atomic H on RuAl(100), Al termination, precovered by 11.2 H per nm², 1.61 nm² of surface per periodic cell by optB88-vdW//rev-vdW-DF2 (remark: the same calculation in rev-vdW-DF2 missed its lab check on clean surfaces) => formation energy E_f with respect to gaseous H2 -0.27 eV
RhCl adsorbed on Rh(211) already carrying 15.0 O adatoms per square nanometre, 1.07 nm² of surface per periodic cell by optB88-vdW//rev-vdW-DF2 (remark: the same calculation in rev-vdW-DF2 missed its lab check on clean surfaces; the surface itself rearranges; the layer rearranges into a higher form than its reference, and a lower one may exist; the search may have missed a lower arrangement of the layer) => formation energy with Rh(s), HCl(g) and H2(g) as reference states -0.02 eV, change in adsorption energy relative to the clean surface (positive = weaker binding) 1.17 eV
interstitial C near the interface of SiO2 on the polar faces of 4H-SiC (model 3), 5.0 Å into the amorphous SiO2 from interface 2, the C face, (000-1), of 4H-SiC against SiO2, bonded to 1 O + 1 Si at charge +2, bonded to 1 O + 2 Si at charge -2, Fermi level at the VBM of 4H-SiC, against graphite by r2SCAN (remark: one site in one model; includes a wider rearrangement of the stack; the defect moves or rebonds away from this site; not checked against measurements) => formation energy (q = -2) 11.23 eV
Ti(cyclo[CCHCHCHCH])(N(CH3)2)3 adsorbed on Si/Ti-terminated C54-TiSi2(131) (axes a < b < c) by r2SCAN+rVV10//rev-vdW-DF2 (remark: the same calculation in rev-vdW-DF2 missed its lab check; an adsorbate's ring lies on the surface, and has nearly left its metal; some starts fell apart, so it may be short-lived) => E_form using solid Ti and CH4, NH3 and H2 gases as references 8.10 eV